compound	system	theory	remark	result
the reaction cyclo[C(CH2CH3)(O)CCCCH]* → CH3CH2C(C)(O)CHCC* on Ru(10-15)	-	optB88-vdW//rev-vdW-DF2	not checked against measurements	surface reaction energy ΔE, each adsorbate in its own cell -1.02 eV
the reaction CH2C(O)CHC* + O* → CHC(O)CHC* + OH* on Mo(110)	-	RPBE//rev-vdW-DF2	not checked against measurements	surface reaction energy ΔE, each adsorbate in its own cell 1.19 eV
non-crystalline SiO2 with 4.1 surface OH groups per square nanometer	reaction O-H* + Ru(tmm)(CO)3 → O-Ru(CO)3(tmm·H)* (Ru(tmm)(CO)3 = tricarbonyl(trimethylenemethane)ruthenium) at a full inhibitor layer of butyltrihydroxysilane (bound by Si(nBu)(OH)3 + H* → SiC4H11O2* + H2O; 2.8 per nm²), 1.45 nm² of surface per supercell	optB88-vdW//r²SCAN+rVV10	not checked against measurements; one patch of a glass that a learned potential made; the slab has a lower form	reaction energy with the products still adsorbed, referenced to the separated reactants -0.44 eV